Au(111)/cubic CsPbBr3(110), coincidence cell 3
functional: r2SCAN+rVV10
shortest interfacial contact distance: 2.65 angstrom
interface dipole potential step ΔV: 0.286 eV

Ru(0001)/1L antimonene
functional: r2SCAN+rVV10
ideal work of separation (unrelaxed): 1.90 J m⁻²
height of the monolayer above the substrate surface: 2.41 angstrom
work function Φ of the contact: 5.12 eV
shift of the vacuum level caused by the 2D overlayer: -0.690 eV